crystal  symmetry  method  remark  result
orthorhombic AgCuF$_5$  No. 63  r²SCAN+rVV10  has imaginary modes; may be too low, without LO-TO splitting  frequency of the highest phonon mode 543 cm^-1
hexagonal F$_3$Ga$_2$O$_9$P$_3$  No. 176  r²SCAN  -  frequency of the highest phonon mode 1322 cm^-1; frequency of the uppermost LO branch as q → 0 1322 cm^-1; average phonon frequency ⟨ω⟩ 495 cm^-1; Debye temp. (from avg. phonon frequency) 950 K; max. phononic bandgap width 281 cm^-1; E$_{ZPE}$ 92.1 meV per atom
monoclinic perovskite bismuth manganite  No. 15  r²SCAN+U  -  frequency of the highest phonon mode 606 cm^-1; frequency of the uppermost LO branch as q → 0 606 cm^-1; average phonon frequency ⟨ω⟩ 299 cm^-1; Debye temp. (from avg. phonon frequency) 573 K; max. phononic bandgap width 0 cm^-1; E$_{ZPE}$ 55.6 meV per atom
monoclinic NiO$_8$P$_2$Sn  No. 11  r²SCAN+U  -  frequency of the highest phonon mode 1283 cm^-1; frequency of the uppermost LO branch as q → 0 1280 cm^-1; average phonon frequency ⟨ω⟩ 493 cm^-1; Debye temp. (from avg. phonon frequency) 945 K; max. phononic bandgap width 164 cm^-1; E$_{ZPE}$ 91.7 meV per atom